AM05+SOC predicts that FrScS2 in P63/mmc has a hole effective mass m_h* harmonically averaged over directions of 0.490 m₀.
mTASK predicts that GaAlB₂N₄ in Pm, No. 6 has a hole effective mass m_h* harmonically averaged over directions of 0.686 m₀.